DFT results

Crystal, Symmetry, Case, Functional, Remark, Lowest eigenvalue of the elastic dipole tensor in charge state 0 (positive for lattice expansion) [eV], Second-largest principal component of the elastic dipole tensor for charge state 0 (positive if the defect expands the lattice) [eV], Largest eigenvalue of the defect force-dipole tensor at charge 0 (positive when the defect expands the lattice) [eV]
monoclinic HfO₂, P2₁/c, "defect pair of a S atom occupying an O lattice site and a S atom occupying an O lattice site, in its lowest form at each charge", DFT-r2SCAN, not checked against measurements, -2.2, 20.6, 32.6